With r2SCAN meta-GGA, we obtain for TiMnBi2O6 (space group #146) a rigidity modulus of 25 GPa and an E of 68 GPa. With DFT (PBEsol), we obtain for Be12Cu2Pt3Hf (space group #44) a rigidity modulus of 128 GPa and an E of 308 GPa. Calculations on SnPtO4 (space group #65) with r2SCAN meta-GGA yield a rigidity modulus of 74.9 GPa and an E of 203 GPa. Calculations on CsTaW6SbO24(NO2) (space group P1) with r²SCAN+U yield a rigidity modulus of 66 GPa and an E of 166 GPa. Calculations on Ga2SrSi2As2 (space group #166) with r²SCAN+rVV10 yield a rigidity modulus of 50 GPa and an E of 122 GPa. Calculations on WTa2Dy2CaN6 (space group #20) with r2SCAN meta-GGA yield a rigidity modulus of 177 GPa and an E of 434 GPa. Calculations on AlRhRuZr (space group #186) with r2SCAN meta-GGA yield a rigidity modulus of 44 GPa and an E of 123 GPa. Calculations on LiCaBiN2 (space group Pmmm) with r2SCAN meta-GGA yield a rigidity modulus of 20 GPa and an E of 50 GPa.